{"formula": "α-AlF₃(11-20) surface", "case": "reaction Al* + 3 F* + PMe3(g) → Al vacancy + AlF3(PMe3)(g) at a top Al atom (originally bonded to 5 F), 1.39 nm^2 surface supercell", "xc": "rev-vdW-DF2//r²SCAN+rVV10", "remark": "not checked against measurements", "overall reaction energy, normalized per atom removed [eV]": 2.02}
{"formula": "(100) surface of β-ZrF₄", "case": "reaction Zr* + 4 F* + 2 SiI4(g) → Zr vacancy + ZrF2I2(g) + 2 SiFI3(g) at a top Zr atom (originally bonded to 6 F), 1.54 nm^2 surface supercell", "xc": "r²SCAN+rVV10", "remark": "this method missed its lab check on which materials etch", "overall reaction energy, normalized per atom removed [eV]": 2.91}
{"formula": "a-Al₂O₃ with 7.2 F/nm²", "case": "reaction Al* + 3 F* + 2 Si(CH3)3(OCH3)(g) → Al vacancy + AlF(OCH3)2(g) + 2 SiF(CH3)3(g) at a top Al atom (originally bonded to 2 O and 2 F), 1.11 nm^2 surface supercell", "xc": "r²SCAN+rVV10", "remark": "this method missed its lab check on which materials etch; one patch of a glass that a learned potential made; the surface is metastable, as it has a lower form", "overall reaction energy, normalized per atom removed [eV]": 3.24}
{"formula": "LaF₃(s)", "sg": "P-3c1", "case": "etch reaction LaF3(s) + HNMe2(g) → LaF2(NMe2)(g) + HF(g)", "xc": "RPBE//r²SCAN+rVV10", "remark": "only r2SCAN+rVV10 has a lab check's verdict", "overall reaction energy, normalized per atom removed [eV]": 3.91}